First-principles data

We ran r2SCAN on Fe₂CoGa (P4/mmm) and found that its maximum local magnetic moment is 2.82 Bohr magnetons, its μ_0M_s is 0.00 T, its magnitude of the spin polarisation P at the Fermi energy is 0.0 % and its energy of the lowest non-ferromagnetic order relative to the ferromagnetic state is -53.5 meV per magnetic atom. When Fe2CoGa (L2_1, Fm-3m) is measured, the saturation moment per atom is 1.27 μB.